crystal	system	method	remark	energy of the transition state less that on the clean surface, both relative to the gas [eV]
elementary step H<sub>2</sub>O(ads) → OH(ads) + H(ads) on Mo(110) at a toluene precoverage of 1.1 nm⁻²	1.75 nm² cell	rev-vdW-DF2	this method missed its lab check on clean surfaces' barriers; the clean surface's cell may differ in width	0.07
the reaction CH3CH(CH3)OH* → CH3C(CH3)OH* + H* on Ru(0001) precovered with 2.9 tmm per nm²	1.02 nm² cell, tmm: trimethylenemethane	RPBE//rev-vdW-DF2	it binds differently on the clean surface	1.97
the reaction Cu(hfac)(vtms)* → Cu(CF3C(O)CC(CF3)O)(vtms)* + H* on Al-terminated θ-CuAl2(001) precovered with 5.5 C2H5 per nm²	1.83 nm² cell, hfac: hexafluoroacetylacetonate, vtms: vinyltrimethylsilane, SiC5H12	r2SCAN+rVV10//rev-vdW-DF2	the same calculation in rev-vdW-DF2 missed its lab check on clean surfaces' barriers; the surface itself rearranges; the layer rearranges into a higher form than its reference, and a lower one may exist; it binds differently on the clean surface	3.72
the reaction Rh(acac)(CO)2* → Rh(CO)2* + acac* on Rh(211) precovered with 7.9 NH per nm²	1.78 nm² cell, acac: acetylacetonate	optB88-vdW//rev-vdW-DF2	the same calculation in rev-vdW-DF2 missed its lab check on clean surfaces' barriers; DFT didn't follow the whole path; it binds differently on the clean surface	3.00
the reaction (CH3)2NNH2* → CH3N(CH2)NH2* + H* on Ir(111) precovered with 1.9 (MeCp) per nm²	1.61 nm² cell	rev-vdW-DF2	this method missed its lab check on clean surfaces' barriers; the clean surface's cell may differ in width	0.58
reaction PtCl2(CO)2* → PtCl2(CO)* + CO* on Si-terminated PtSi(011) (axes b < a < c) precovered with 3.8 N(CH3)2 per nm²	1.58 nm² cell	rev-vdW-DF2	this method missed its lab check on clean surfaces' barriers; DFT didn't follow the whole path; it binds differently on the clean surface; the clean surface's value is doubtful	1.18
the reaction Ti(N(CH3)2)2Cl2* → Ti(CH3NCH2)(N(CH3)2)Cl2* + H* on Si-terminated C54-TiSi2(111) precovered with 8.8 Si per nm²	1.36 nm² cell	RPBE//rev-vdW-DF2	it binds differently on the clean surface	0.04
surface reaction SiHCl<sub>3</sub>* → SiCl<sub>3</sub>* + H* over NiSi(111) (Ni/Si termination) at an iPr-amd coverage of 1.3 per nm²	1.54 nm² cell, iPr-amd: N,N'-diisopropylacetamidinate	r2SCAN+rVV10//rev-vdW-DF2	the same calculation in rev-vdW-DF2 missed its lab check on clean surfaces' barriers; the layer rearranges into a higher form than its reference, and a lower one may exist; the clean surface's cell may differ in width	0.12
the reaction SiHCl3* → SiHCl2* + Cl* on Si-terminated MnP-type RhSi(011) (axes b < a < c) precovered with 10.1 F per nm²	1.58 nm² cell	optB88-vdW//rev-vdW-DF2	the same calculation in rev-vdW-DF2 missed its lab check on clean surfaces' barriers; the layer has a lower arrangement that the search missed; the surface itself rearranges; counts from the reactant's rearranged layer; the top may be too high, as its layer is in a higher form than the reactant's; may include a further rebuilding of the surface; the clean surface's value is doubtful; it binds differently on the clean surface	1.77